Calculated properties

DFT-r2SCAN predicts that SrFe2OS2 (space group Pmmn, No. 59) has an average Bader volume per Sr atom of 17.7 Å^3, an average Bader volume per Fe atom of 12.5 Å^3, an average Bader volume per O atom of 15.1 Å^3 and an average Bader volume per S atom of 27.2 Å^3.
r2SCAN+rVV10 predicts that BaZnMnTe3 (space group Cmcm, No. 63) has an average Bader volume per Ba atom of 28.2 Å^3, an average Bader volume per Zn atom of 15.2 Å^3, an average Bader volume per Mn atom of 14.5 Å^3 and an average Bader volume per Te atom of 40.6 Å^3.
r2SCAN+rVV10 gives C10H13NO (space group P1, No. 1) an average Bader volume per C atom of 9.7 Å^3, an average Bader volume per H atom of 6.0 Å^3, an average Bader volume per O atom of 17.6 Å^3 and an average Bader volume per N atom of 16.9 Å^3.
DFT-r2SCAN predicts that NaCl-type PaC has an average Bader volume per Pa atom of 18.7 Å^3 and an average Bader volume per C atom of 14.2 Å^3.